Simulation summary

When an ordered monolayer of the thiol C10H5F17S (R-SH → RS* + H*, R = 1H,1H,2H,2H-perfluorodecyl, H* on a surface anion) on bare anatase TiO2(101) (3.45 molecules per nm², 2 per cell) is calculated with optB88-vdW on rev-vdW-DF2 geometries (remark: this kind of calculation missed its lab check; such changes were mostly too negative; protons moved, so the layer isn't quite the equation's product), the change in work function on coating (the step in the vacuum level, with no band bending) is 0.25 eV.